First-principles data

Calculations on the reaction O-SiMe3* + Sn(NMe2)4 → O-Sn(NMe2)3* + SiMe3(NMe2) (inhibitor's displacement; following O-H* + SiMe3(NMe2) → O-SiMe3* + HNMe2; the grafted Si is bonded to one O of the surface) on hydroxylated (101) surface of α-cristobalite SiO₂, 4.9 OH nm⁻², all single silanols (lateral cell area of 1.63 nm²) with r2SCAN+rVV10 yield a formed Sn-O bond length in the final state (FS) of 1.95 Å. With r2SCAN+rVV10, we obtain for the reaction O-H* + Sn(iPr)(NMe2)3 → O-Sn(iPr)(NMe2)2* + HNMe2 (first ligand exchange) on hydroxylated wurtzite ZnO(0001) (5.6 bridging OH nm⁻²) (lateral cell area of 1.08 nm²) (remark: the polar slab has an unscreened field) a formed Sn-O bond length in the final state (FS) of 1.93 Å.